Calculated properties

| formula | space group | system | functional | remark | result |
|---|---|---|---|---|---|
| Na2ZrGe2O7 | P-1 | fluorine replacing oxygen (site 4 of 7), site fraction 1/14 | DFT (r2SCAN) | - | total magnetization of the cell 1 Bohr magnetons |
| La2PbSnO6 | R3 | phosphorus replacing oxygen (3-fold site), site fraction 1/24 | r2SCAN+rVV10 | - | total magnetization of the cell 1 Bohr magnetons; largest atomic spin magnetic moment 0.326 Bohr magnetons |
| Sr2SiS4 | P21/m | I substituting for S (site 2 of 3), 1 in 16 | r2SCAN+D3(BJ) | - | total magnetization of the cell 1 Bohr magnetons; largest atomic spin magnetic moment 0.227 Bohr magnetons |
| Tl2MnSnCl6 | R-3 | chromium replacing manganese, site fraction 1/4 | DD-r2SCANH | not the ground state | total magnetization of the cell 19 Bohr magnetons; largest atomic spin magnetic moment 4.575 Bohr magnetons |
| La3ScO6 | R-3 | neutral missing scandium atom (site 1 of 2), 40-atom supercell | DFT-PBEsol | - | total magnetization of the cell 3 Bohr magnetons; largest atomic spin magnetic moment 0.184 Bohr magnetons |
| AlN | F-43m | cobalt replacing aluminum, site fraction 1/27 | DFT (r2SCAN) | - | total magnetization of the cell 4 Bohr magnetons; largest atomic spin magnetic moment 2.718 Bohr magnetons |
| KInCl3 | R-3 | lead replacing indium (site 2 of 2), x_Pb = 25% | vdW-DF-C09 | doubtful: the moment doesn't fit the electron count, so bands are partly filled on this k-mesh | total magnetization of the cell 0.778 Bohr magnetons; largest atomic spin magnetic moment 0.291 Bohr magnetons |
| Cs2RbGaF6 | Fm-3m | neutral missing rubidium atom, 40-atom supercell | BLYP | - | total magnetization of the cell 0.995 Bohr magnetons; largest atomic spin magnetic moment 0.069 Bohr magnetons |
| CaTi2O4-type MgAl2O4 | - | tungsten replacing aluminum, site fraction 1/12 | r2SCAN+rVV10 | - | total magnetization of the cell 3 Bohr magnetons; largest atomic spin magnetic moment 1.592 Bohr magnetons |
| Rb2PtTe2 | C2/m | Fe substituting for Pt, 1 in 7 | optB88-vdW | - | total magnetization of the cell 2 Bohr magnetons; largest atomic spin magnetic moment 2.064 Bohr magnetons |
| Ga3N2P | Cm | silicon replacing nitrogen (site 3 of 4), site fraction 1/12 | r2SCAN+D3(BJ)-ATM | - | total magnetization of the cell 0.926 Bohr magnetons; largest atomic spin magnetic moment 0.195 Bohr magnetons |
| Zn3Mo2O9 | P21/m | As substituting for Mo (site 2 of 2), 1 in 4 | TASK | - | total magnetization of the cell 1 Bohr magnetons; largest atomic spin magnetic moment 0.190 Bohr magnetons |